crystal  case  theory  remark  result
TiO2 in the rutile structure with Ti partially replaced by Sc and Mo (2 and 1, respectively, in 8 formula units)  lowest arrangement found, stress-free, space group Imm2, the ideal rutile cell's axes a ≤ b  r2SCAN+rVV10  not checked against measurements  lattice constant a 4.666 Å; cell length b 4.666 Å; lattice parameter c 3.040 Å; cell volume per formula unit 33.06 Å^3; largest cell-angle deviation Δθ_max from 90° 2.7 degrees
zinc blende AlN co-doped with 33.3% Zn and 16.7% Ta on the cation sites  stress-free, one quasi-random Al24Zn16Ta8N48 cell  r2SCAN+rVV10  not checked against measurements  a 4.513 Å
wurtzite GaN with Zn on 4.17% of the cation sites and Ge on 4.17% of the cation sites  stress-free, one quasi-random Ga44Zn2Ge2N48 cell  DFT-PBEsol  not checked against measurements  a 3.183 Å; lattice constant c 5.188 Å
wurtzite AlN co-doped with 25% Mg and 25% Zr on the cation sublattice, with the dopants forming complete columns along the c axis  stress-free, Al24Mg12Zr12N48 cell  r2SCAN+rVV10  not checked against measurements  a 3.330 Å; lattice constant c 4.987 Å
zinc blende GaN co-doped with 12.5% Ca and 12.5% Si on the cation sites  stress-free, one quasi-random Ga36Ca6Si6N48 cell  DFT-r2SCAN  not checked against measurements  a 4.543 Å
polar orthorhombic (Pca21) Hf0.5Zr0.5O2 with Y on 6.25% of the cation sites, Gd on 6.25% of the cation sites and compensating vacancies on 3.12% of the O sites  stress-free, one quasi-random Hf14Zr14Y2Gd2O62 cell  DFT (LDA)  not checked against measurements  a 5.202 Å; b-axis length 5.039 Å; lattice constant c 5.082 Å
Zn+Si co-substituted rocksalt AlN (cation-site fractions: 8.33% Zn, 8.33% Si)  stress-free, one quasi-random Al40Zn4Si4N48 cell  DFT-PBEsol  not checked against measurements  a 4.055 Å
layered hexagonal (held flat) Al0.75Sc0.25N with La on 16.7% of the cation sites  clamped to the wurtzite phase's (0001) plane at -1% biaxial strain, one quasi-random Al28Sc12La8N48 cell  DFT-PBEsol  not checked against measurements  a 3.334 Å; lattice constant c 4.960 Å
rock salt Al0.67Sc0.33N with Hf on 18.8% of the cation sites and compensating vacancies on 6.25% of the cation sites  stress-free, one quasi-random Al20Sc16Hf9N48 cell  DFT-PBEsol  not checked against measurements  a 4.327 Å
Y-doped wurtzite Ga0.75Sc0.25N with Y on 8.33% of cation sites  stress-free, one quasi-random Ga32Sc12Y4N48 cell  DFT-r2SCAN  not checked against measurements  a 3.333 Å; lattice constant c 5.218 Å
zinc blende AlN co-doped with 8.33% Mg and 8.33% Zr on the cation sites  stress-free, one quasi-random Al40Mg4Zr4N48 cell  DFT-PBEsol  not checked against measurements  a 4.452 Å
O-deficient orthorhombic Pca2_1 Hf0.5Zr0.5O2 with uncompensated vacancies on 3.12% of the O sites  (001) film at +2% biaxial strain, one quasi-random Hf16Zr16O62 cell  DFT (LDA)  not checked against measurements  a 5.299 Å; b-axis length 5.098 Å; lattice constant c 4.922 Å
wz-ZnO with Si and compensating vacancies on 2.08% and 2.08% of the cation lattice sites, respectively  stress-free, one quasi-random Zn46SiO48 cell  DFT-r2SCAN  not checked against measurements  a 3.234 Å; lattice constant c 5.200 Å
SrTiO3 (perovskite)  (110) film at -2% biaxial strain, space group Imm2, pseudocubic axes a ≤ b  r2SCAN+rVV10  not checked against measurements  lattice constant a 3.885 Å; cell length b 3.885 Å; lattice parameter c 3.819 Å; cell volume per formula unit 57.62 Å^3; ⟨B–X–B⟩ angle (B = octahedral cation, X = bridging anion) 170.3 degrees; largest cell-angle deviation Δθ_max from 90° 1.9 degrees
wurtzite AlN with 8.33% Zn and 8.33% Hf on the cation sublattice  (0001) film at -1% biaxial strain, one quasi-random Al40Zn4Hf4N48 cell  DFT (LDA)  not checked against measurements  a 3.112 Å; lattice constant c 5.008 Å
perovskite BaTiO3 with 7 Sn for Ti in 8 formula units  one quasi-random cell, stress-free, space group Pm-3m, pseudocubic axes a ≤ b ≤ c  DFT (LDA)  not checked against measurements  lattice constant a 4.067 Å; cell length b 4.067 Å; lattice parameter c 4.067 Å; cell volume per formula unit 67.28 Å^3; ⟨B–X–B⟩ angle (B = octahedral cation, X = bridging anion) 180.0 degrees